Simulation summary

Al5PSb4 (space group R3m), at 4.5 GPa / DFT-HSE06 / theoretical band gap: 1.05 eV
PdPt<sub>6</sub>Ti (space group P4/mmm, No. 123), 15 GPa / DFT-PBEsol / density of states within about 0.2 eV of the Fermi level: 0.854 states/eV per atom
Cd5SSe3Te (space group Imm2) / PET-OMat-S (machine-learned potential) / bulk modulus: 44 GPa
HfIn3N4 (space group Pm-3m) / MACE-MPA-0 (machine-learned potential) / volume: 12.9 Å³ per atom